Calculated properties

We ran DD-RSH-CAM on CaO₆V₂ [C2/c] and found that its theoretical widest gap in the density of states around EF is 6.974 eV and its theoretical ε(lowest unoccupied) − ε(highest occupied) is 6.974 eV.